BaSrMg4As4 [C2/m] was studied in HSE06 (remark: doubtful: it includes the strain energy of another functional's geometry), where its mixing energy relative to BaMg2As2 and SrMg2As2 in the P-3m1 structure equals 5.248 meV atom⁻¹.